La2CoSi3 (P6/mmm) was studied in DFT-r2SCAN, where its Bader volume averaged over La sites equals 22.1 Å^3, its Bader volume averaged over Co sites equals 18.1 Å^3 and its Bader volume averaged over Si sites equals 21.3 Å^3. Mg5Ga5Sn (P-6m2) was studied in DFT-r2SCAN, where its Bader volume averaged over Mg sites equals 8.5 Å^3, its Bader volume averaged over Ga sites equals 25.9 Å^3 and its Bader volume averaged over Sn sites equals 50.7 Å^3. Within DFT-r2SCAN, Rb2ZnSi2O6 (C2221) is found to have a Bader volume averaged over Rb sites of 24.9 Å^3, a Bader volume averaged over Zn sites of 11.0 Å^3, a Bader volume averaged over Si sites of 2.8 Å^3 and a Bader volume averaged over O sites of 16.6 Å^3. Within r2SCAN+rVV10, Si2C2H3Cl5 (P-1) is found to have a Bader volume averaged over Si sites of 4.5 Å^3, a Bader volume averaged over C sites of 12.5 Å^3, a Bader volume averaged over H sites of 6.5 Å^3 and a Bader volume averaged over Cl sites of 33.0 Å^3. C7H7NO2S (P21/c) was studied in r2SCAN+rVV10, where its Bader volume averaged over C sites equals 10.5 Å^3, its Bader volume averaged over H sites equals 5.9 Å^3, its Bader volume averaged over O sites equals 16.2 Å^3, its Bader volume averaged over N sites equals 7.0 Å^3 and its Bader volume averaged over S sites equals 24.0 Å^3. Within DFT-r2SCAN, Ti3V3Pd2 (R32) is found to have a Bader volume averaged over Ti sites of 11.3 Å^3, a Bader volume averaged over V sites of 13.7 Å^3 and a Bader volume averaged over Pd sites of 22.7 Å^3. NaPdH2F8 (P-1) was studied in r2SCAN+rVV10, where its Bader volume averaged over Na sites equals 8.5 Å^3, its Bader volume averaged over Pd sites equals 9.6 Å^3, its Bader volume averaged over H sites equals 1.1 Å^3 and its Bader volume averaged over F sites equals 15.1 Å^3. KAg2CrCl6 (R3) was studied in r2SCAN+U+rVV10, where its Bader volume averaged over K sites equals 20.1 Å^3, its Bader volume averaged over Ag sites equals 20.3 Å^3, its Bader volume averaged over Cr sites equals 9.2 Å^3 and its Bader volume averaged over Cl sites equals 28.4 Å^3.